First-principles data

Q: What does r2SCAN give for Co interstitial in a-AlN (charge +1, mean over cells' lowest sites) (remark: this method missed its lab check; a learned potential made the glass)?
A: The distance from Co to its nearest atom is 1.86 Å.

Task: estimate the HSE06 on r2SCAN geometries result for an O atom (bonded to 1 Ga and 2 Zn at 1.82 to 1.98 Å) in amorphous Ga-Zn mixed oxide with a molar Ga-to-Zn ratio of 1:2 (defect-free, quenched sample 7) (remark: such values missed their lab check; a learned potential made the glass; the sign means little, as η is near 1).
Answer: quadrupole coupling C_Q of ¹⁷O 5.03 MHz